According to r2SCAN meta-GGA, Sc₃HfP₄ (Cmmm) has a plasma frequency of 4.37 eV, a rms Fermi velocity of 8.18 ×10⁵ m/s, a resistivity times mean free path of 21.2 ×10⁻¹⁶ Ω m², a lowest plasma frequency of 4.33 eV, a highest plasma frequency of 4.44 eV and a resistivity times mean free path along best axis of 20.7 ×10⁻¹⁶ Ω m².
At the r2SCAN meta-GGA level, SrCO3 (P21/m) shows a nearest neighbours (C–O) of 1.29 Å and a nearest neighbours (Sr–O) of 2.51 Å.